MgCdTeS (Pm), +5.4% shear strain between [001] and [010]; DFT-PBEsol; energy difference ΔE with respect to the unstrained lattice 2.973 meV atom⁻¹; shearing stress (τ) 0.623 GPa
MgHg6Se5Te2 (R3m), -2.4% (0001) biaxial strain, out-of-plane dimension fixed; hybrid DFT (HSE06); energy difference ΔE with respect to the unstrained lattice 12.58 meV atom⁻¹; half-trace of the in-plane stress tensor (compression negative) -2.869 GPa
Cd4HgSeTe4 (I-4), ε_[110] = -2.4%, uniaxial; Stillinger-Weber (force field); energy difference ΔE with respect to the unstrained lattice 2.943 meV atom⁻¹; axial stress under uniaxial loading (tensile positive) -1.198 GPa
LiAg3I4 (I-42m), +2% biaxial strain in the (001) plane; DFT-PBEsol; energy difference ΔE with respect to the unstrained lattice 1.331 meV atom⁻¹; half-trace of the in-plane stress tensor (compression negative) 0.322 GPa
Sr2GeO4 (I4/mmm), +2% biaxial strain in the (001) plane; PET-MAD-S 1.6 (machine-learned potential); energy difference ΔE with respect to the unstrained lattice 6.608 meV atom⁻¹; half-trace of the in-plane stress tensor (compression negative) 3.931 GPa
Ba2ScO3F (P4/nmm), -2.4% uniaxial strain along [001], other dimensions held; r²SCAN+SOC; energy difference ΔE with respect to the unstrained lattice 4.381 meV atom⁻¹; axial stress under uniaxial loading (tensile positive) -3.662 GPa
CdAlAsSe (R3m), under biaxial strain of -2% in the (0001) plane; PET-OMat-S (machine-learned potential); energy difference ΔE with respect to the unstrained lattice 7.223 meV atom⁻¹; half-trace of the in-plane stress tensor (compression negative) -2.241 GPa
BiSbTe5 (Cm), -1% uniaxial strain along [010]; r²SCAN+D3(BJ); energy difference ΔE with respect to the unstrained lattice 0.567 meV atom⁻¹; axial stress under uniaxial loading (tensile positive) -0.495 GPa